DFT results

4H-silicon carbide, O_i–B_C center, 4H phase, S = 1/2 center at the C h site, net charge 0 e, local symmetry close to Cs; r2SCAN on HSE06 geometries (remark: this charge is never the stable one); total boron spin population 0.43 electrons; total carbon spin population 0.23 electrons; total oxygen spin population 0.09 electrons; total silicon spin population 0.24 electrons
h-boron nitride, v_N defect, lattice parameters fixed at measured values, defect charge 0, total spin 1/2, approximate point group Cs; r2SCAN on HSE06 geometries; total boron spin population 0.88 electrons; total nitrogen spin population 0.12 electrons
α-quartz silica, B_Si defect, Q = +1, S = 1, ~C2; r2SCAN on HSE06 geometries (remark: a lower, rearranged state exists; HSE06, which gave the structure, may spread the hole too far); total boron spin population -0.03 electrons; total oxygen spin population 2.06 electrons; total silicon spin population -0.03 electrons
silicon, In_Si–B_Si center, defect charge -1, electron spin 1/2, point symmetry close to C_3v; PBEsol on HSE06 geometries; total boron spin population 0.19 electrons; total indium spin population 0.08 electrons; total silicon spin population 0.73 electrons
beta-Si3N4 (space group P63/m), B on Si's site next to P on Si's site, charge +1, spin 1/2, about C1 symmetry; DD-PBE0 on HSE06 geometries; total boron spin population -0.01 electrons; total nitrogen spin population 1.01 electrons; total phosphorus spin population 0.00 electrons; total silicon spin population 0.00 electrons
monoclinic HfO2 (space group P21/c), B on Hf's site, charge 0, spin 1/2, about C1 symmetry; PBEsol on HSE06 geometries; total boron spin population 0.00 electrons; total hafnium spin population -0.02 electrons; total oxygen spin population 1.02 electrons
sinoite (disilicon dinitride oxide), B_Si defect, Q = +1, S = 1, ~C1; PBEsol on HSE06 geometries; total boron spin population -0.01 electrons; total nitrogen spin population 1.72 electrons; total oxygen spin population 0.29 electrons; total silicon spin population 0.01 electrons